Computed values

Compound, Case, Method, Remark, Result
α-cristobalite SiO2(101) with single silanols (one OH per surface Si) at 4.9 per nm², "reaction O-Hf(NEtMe)3* + H2Se → O-Hf(NEtMe)2(SeH)* + HNEtMe (co-reactant's ligand exchange; following O-H* + Hf(NEtMe)4 → O-Hf(NEtMe)3* + HNEtMe; the grafted Hf is bonded to one O and one OH of the surface), surface cell area 1.63 nm²", transition-state theory on HSE06-D3(BJ)//r2SCAN+rVV10, r2SCAN+rVV10 missed its lab check on barriers; a lower path may exist, "log10 of the rate constant of crossing the barrier in s⁻¹ (from the adsorbed state, 300 °C) 6.7; log10 of the rate constant of crossing the barrier in s⁻¹ (from the adsorbed state, 400 °C) 7.6"
H-saturated Si(001)-(2×1) surface, "reaction Ga(CH3)3(g) + H* → Ga(CH3)2* + CH4(g) (exchange with a surface group; the two bonds swap partners) at a surface Si atom, 2.36 nm² surface cell", transition-state theory on HSE06-D3(BJ)//r2SCAN+rVV10 with a CCSD(T) cluster correction, not checked against measurements, "log10 of the rate constant of crossing the barrier in s⁻¹ (from the adsorbed state, 800 °C) 5.8; log10 of the rate constant of crossing the barrier in s⁻¹ (from the adsorbed state, 1000 °C) 6.8"
"otherwise clean Si0.5Ge0.5(001)-2×1, strained to the lattice of Si (−2.0%)", "reaction H* + H* → H2(g) (recombinative desorption) at neighbouring atoms of two dimers in one row (Si-H and Si-H), 2.36 nm² cell", transition-state theory on RPBE//r2SCAN+rVV10, r2SCAN+rVV10 missed its lab check on barriers; a higher saddle may lie on the way; one random arrangement of the alloy, log10 of the rate constant of crossing the barrier in s⁻¹ (400 °C) -1.4; log10 of the rate constant of crossing the barrier in s⁻¹ (600 °C) 2.2; log10 of the rate constant of crossing the barrier in s⁻¹ (800 °C) 4.5; log10 of the rate constant of crossing the barrier in s⁻¹ (1000 °C) 6.1
hydroxylated (0001) surface of α-Al2O3 with a bridging OH density of 15.3 nm⁻², "reaction O-H* + ZrCp(NMe2)3 → O-Zr(C5H5)(NMe2)2* + HNMe2 (first ligand exchange), surface cell area 1.37 nm²", transition-state theory on rev-vdW-DF2//r2SCAN+rVV10, r2SCAN+rVV10 missed its lab check on barriers, "log10 of the rate constant of crossing the barrier in s⁻¹ (from the adsorbed state, 100 °C) -0.4; log10 of the rate constant of crossing the barrier in s⁻¹ (from the adsorbed state, 200 °C) 2.4; log10 of the rate constant of crossing the barrier in s⁻¹ (from the adsorbed state, 300 °C) 4.3; log10 of the rate constant of crossing the barrier in s⁻¹ (from the adsorbed state, 400 °C) 5.6"
otherwise clean Si(001)-2×1, "reaction Cl* + H* → HCl(g) (recombinative desorption) at the two atoms of one dimer (Si-Cl and C-H), 2.36 nm² cell", transition-state theory on r2SCAN+rVV10, this method missed its lab check on barriers; the products lie above the transition state, log10 of the rate constant of crossing the barrier in s⁻¹ (400 °C) -7.6; log10 of the rate constant of crossing the barrier in s⁻¹ (600 °C) -2.6; log10 of the rate constant of crossing the barrier in s⁻¹ (800 °C) 0.5; log10 of the rate constant of crossing the barrier in s⁻¹ (1000 °C) 2.6
"(010)-oriented β-Ga2O3 with a hydroxylated surface, 5.8 terminal and 5.8 bridge-bonded OH per nm²", "reaction O-H* + AlMe2(OiPr) → O-AlMe(OiPr)* + CH4 (first ligand exchange), surface cell area 1.37 nm²", transition-state theory on rev-vdW-DF2//r2SCAN+rVV10, r2SCAN+rVV10 missed its lab check on barriers, "log10 of the rate constant of crossing the barrier in s⁻¹ (from the adsorbed state, 100 °C) 4.4; log10 of the rate constant of crossing the barrier in s⁻¹ (from the adsorbed state, 200 °C) 6.0; log10 of the rate constant of crossing the barrier in s⁻¹ (from the adsorbed state, 300 °C) 7.0; log10 of the rate constant of crossing the barrier in s⁻¹ (from the adsorbed state, 400 °C) 7.7"
β-Si3N4(0001) with 6.0 NH2 and 6.0 NH per nm², "reaction Hf-N-H* + TaCl5 → Hf-N-TaCl4* + HCl (next cycle's ligand exchange; following N-H* + HfCl4 → N-HfCl3* + HCl and then N-HfCl3* + NH3 → N-HfCl2(NH2)* + HCl and then N-HfCl2(NH2)* + NH3 → N-HfCl(NH2)2* + HCl and then N-HfCl(NH2)2* + NH3 → N-Hf(NH2)3* + HCl; the grafted Hf is bonded to one N and two NH2 of the surface), 1.50 nm² cell", transition-state theory on rev-vdW-DF2//r2SCAN+rVV10, r2SCAN+rVV10 missed its lab check on barriers; a higher saddle may lie on the way; other bonds change too; the products lie above the transition state, "log10 of the rate constant of crossing the barrier in s⁻¹ (from the adsorbed state, 100 °C) 9.1; log10 of the rate constant of crossing the barrier in s⁻¹ (from the adsorbed state, 200 °C) 10.1; log10 of the rate constant of crossing the barrier in s⁻¹ (from the adsorbed state, 300 °C) 10.9; log10 of the rate constant of crossing the barrier in s⁻¹ (from the adsorbed state, 400 °C) 11.4"
a-HfOF2, "ligand transfer F* + AlCl(CH3)2 → CH3* + AlFCl(CH3), which hands CH3 to a top Hf atom (originally bonded to 6 F), surface unit cell of 1.39 nm²", transition-state theory on ωB97M-V//r2SCAN+rVV10, r2SCAN+rVV10 missed its lab check on barriers; a higher saddle may lie on the way; a lower path may exist; one site of one small amorphous model; the barrier may be largely the molecule's release from another site; the products lie above the transition state, "log10 of the rate constant of crossing the barrier in s⁻¹ (from the adsorbed state, 150 °C) -2.9; log10 of the rate constant of crossing the barrier in s⁻¹ (from the adsorbed state, 250 °C) -0.1; log10 of the rate constant of crossing the barrier in s⁻¹ (from the adsorbed state, 350 °C) 1.8"